Gd2Zn17 in R-3m, No. 166 was studied in DFT-PBE, where its density of states N(E) averaged over approximately EF ± 0.4 eV equals 0.422 states/eV per atom, its spin polarization P close to the Fermi level equals -38.34 % and its largest atomic spin magnetic moment equals 6.804 Bohr magnetons.
Within DFT-PBEsol, Cd3SSe2 in I4/mmm, No. 139 (remark: doubtful) is found to have a density of states N(E) averaged over approximately EF ± 0.2 eV of 0.145 states/eV per atom.
double perovskite Ba2LuNbO6 was studied in DFT-PBE, where its orientationally averaged electronic relative permittivity εr,∞ equals 4.788, its directionally averaged long-wavelength refractive index equals 2.188 and its birefringence (ne − no) equals 0.000.
Within DFT-r2SCAN, Y3Sc2BN6 in P2/m, No. 10 is found to have a ΔEf of -1.26 eV/atom.